DFT results

LDA on r2SCAN+rVV10 geometries run on Wulff-shaped particle of brookite (Pbca) TiO2, bare, from bulk and surface energies alone (remark: the same calculation in r2SCAN+rVV10 missed its lab check; probably wrong, as the bulk phases come out in the wrong order; rough under about 2 nm) finished: equivalent sphere diameter above which it is more stable than the rutile (P42/mnm) phase (at that phase's density) = 1.5 nm